When H1 O1 S1 Y1(010) surface (space group P21/m, No. 11) (thickness t = 7.7 Å) is calculated with DFT (PBEsol), the electron affinity χ is 2.25 eV.
When a neutral sulfur antisite on the selenium site (3-fold site) in a sheet of S4 Sb6 Se2 Te3 (30-atom host supercell) is calculated with DFT-LDA (remark: doubtful), the electron affinity χ is 4.67 eV.
We ran HISS+SOC on a (100)-oriented film of K2CaBr4 (potassium calcium bromide) (~12 Å thick, indexed on the ordered crystal's axes, outermost Br replaced by Cl) and found that its electron affinity χ is 1.22 eV.
We ran HSE12s on ordered CdS0.25Se0.75(010) surface (space group C2/m, No. 12) (thickness t = 3.9 Å) (remark: doubtful: this k-mesh is coarse for a metal) and found that its electron affinity χ is 4.03 eV.
When the (100) surface of Y2Sc3GaN6 (space group C2/m) (20.6 Å film) is calculated with r2SCAN meta-GGA, the electron affinity χ is 2.36 eV.
We ran r2SCAN meta-GGA on the (11-20) surface of Al2PSb (space group R3m) (8.2 Å film) and found that its electron affinity χ is 4.16 eV.
When Cd2 Mg1 S1 Te2(010) surface (space group Cm, No. 8) (thickness t = 11.0 Å) is calculated with r2SCAN+D3(BJ)-ATM, the electron affinity χ is 3.63 eV.
We ran HSE06 hybrid DFT on α-Cu3V2O8(001) surface (thickness t = 6.1 Å) and found that its electron affinity χ is 5.14 eV.